{"formula": "CeMnNi4", "sg": "F-43m", "case": "La substituting for Ce, 1 in 4", "xc": "PBEsol", "substitution energy [eV]": 0.6}
{"formula": "Zr2PdSi2", "sg": "Immm", "case": "(100) surface, 7.6 Å film", "xc": "HISS", "work function Φ [eV]": 3.7}